ScAg4 (I4/m) was studied in r2SCAN, where its intraband plasma energy at the r2SCAN level equals 4.42 eV, its electrical resistivity of a square nanowire 8 nm wide at 300 K (r2SCAN) equals 23.9 μΩ cm, its r2SCAN electron-phonon resistivity at 77 K in the Ziman approximation equals 1.67 μΩ cm, its r2SCAN phonon-limited TCR at 300 K equals 0.36 % per K, its τ_Drude (300 K, r2SCAN) equals 25.5 fs and its ratio of the resistivity along the least conductive direction to that along the most conductive equals 1.05.
Nd3B2N4 (Immm) was studied in PBEsol, at 300 K with vibrations, where its vibrationally corrected PBEsol equilibrium volume at 300 K equals 13.26 Å3/atom.
Sr5In4N2 (Immm) was studied in r2SCAN+rVV10, where its average volume per atom equals 26.4 Å3/atom.
Within the Bethe-Salpeter equation (on r2SCAN's bands), rhombohedral cesium germanium trichloride (R3m) is found to have a BSE binding energy of the lowest singlet exciton of 0.179 eV, a first bright exciton energy above S1 of 0.000 meV, an energy difference ΔE between the first non-dark singlet state and the lowest singlet state of 0.000 meV, a total oscillator strength density of the lowest-lying bright exciton of 0.56 per nm³, an oscillator strength of the first bright exciton along its strongest polarization direction of 0.8 per nm³ and an exciton singlet–triplet splitting of 80.9 meV.